Computed values

K on Ti's site in amorphous Ti42C17N41, mean over sites | DFT-r2SCAN (remark: a learned potential made the glass) | net Bader charge of K 0.68 e | Bader atomic volume of K 13.8 Å3 | K magnetic moment 0.0 μ_B | shortest K–X distance (X = any atom) 2.40 angstrom
an extra K atom in hydrogenated amorphous carbon (a-C:H) with 36% H, charge 0, mean over cells | DFT-r2SCAN (remark: the glass is a bond-switching model; charge or spin leaves the guest in some cells; an electronic state is unsure) | Q<sub>Bader</sub>(K) at the initial minimum of the migration path 0.84 e | total spin magnetic moment at the initial NEB endpoint 1 μ_B | d<sub>NN</sub>(K) in the initial state of migration 2.62 angstrom | distortion energy of the amorphous matrix in the initial state of migration -0.03 eV